{"compound": "(110)-oriented B3 OZn surface", "system": "11.3 Å film", "method": "rigid-ion Morse (force field)", "surface formation energy [J m-2]": 1.29}
{"compound": "Ga2CO", "space_group": "P3m1", "system": "(11-20) surface, 6.7 Å film", "method": "SevenNet-l3i5 (machine-learned potential)", "surface formation energy [J m-2]": 1.04}
{"compound": "(0001)-oriented beta-N₄Si₃ surface", "system": "7.3 Å film", "method": "PBE+D3", "remark": "doubtful: it includes the strain energy of another functional's geometry", "surface formation energy [J m-2]": 2.92, "lab value": "N4Si3 (phase not stated): mean surface energy 1.8 J/m² (clean powder surface)"}
{"compound": "(110)-oriented C₂TaZr surface", "space_group": "P4/mmm, #123", "system": "9.2 Å film", "method": "DFT (PBE)", "surface formation energy [J m-2]": 1.42}
{"compound": "(110)-oriented GaNbO₄ surface", "space_group": "C2/m, #12", "system": "10.8 Å film", "method": "MACE-MPA-0 (machine-learned potential)", "surface formation energy [J m-2]": 0.65}
{"compound": "(001)-oriented epsilon-FeSi-type NiSi surface", "system": "4.5 Å film", "method": "DFT (PBE)", "remark": "doubtful: it includes the strain energy of another functional's geometry", "surface formation energy [J m-2]": 0.90}
{"compound": "lautite (AsCuS)", "system": "(010) slab, 5.6 Å film", "method": "PET-OMat-S (machine-learned potential)", "surface formation energy [J m-2]": 0.38}
{"compound": "(112̄0)-oriented BrCl₄K₅ surface", "space_group": "R3̄m, #166", "system": "4.6 Å film", "method": "DFT (PBE)", "surface formation energy [J m-2]": 0.21}
{"compound": "(100)-oriented Cd₄LaNaP₄ surface", "space_group": "P2/m, #10", "system": "21.0 Å film", "method": "DFT (PBE)", "remark": "doubtful: it includes the strain energy of another functional's geometry", "surface formation energy [J m-2]": 0.41}
{"compound": "PbGeCSi", "space_group": "R3m", "system": "(11-20) surface, 7.7 Å film", "method": "DFT (PBE)", "surface formation energy [J m-2]": 0.76}
{"compound": "(100)-oriented HfNiSi₂V surface", "space_group": "I4̄m2, #119", "system": "3.7 Å film", "method": "MACE-MPA-0 (machine-learned potential)", "surface formation energy [J m-2]": 1.91}
{"compound": "(110)-oriented CoFe surface", "space_group": "Pm3̄m, #221", "system": "7.8 Å film", "method": "revPBE", "remark": "doubtful: it includes the strain energy of another functional's geometry", "surface formation energy [J m-2]": 2.63}
{"compound": "ThPb", "space_group": "R-3m", "system": "(11-20) surface, 8.7 Å film", "method": "MACE-MPA-0 (machine-learned potential)", "surface formation energy [J m-2]": 0.85}
{"compound": "(110)-oriented chalcopyrite As₂CdSn surface", "system": "4.3 Å film", "method": "DFT (PBEsol)", "surface formation energy [J m-2]": 0.47}
{"compound": "(100)-oriented AsOYZn surface", "space_group": "P4/nmm, #129", "system": "4.0 Å film", "method": "DFT (LDA)", "remark": "doubtful: it includes the strain energy of another functional's geometry", "surface formation energy [J m-2]": 1.05}
{"compound": "wurtzite AlP", "space_group": "P63mc", "system": "(10-10) surface, 13.3 Å film", "method": "DFT (LDA)", "surface formation energy [J m-2]": 0.95}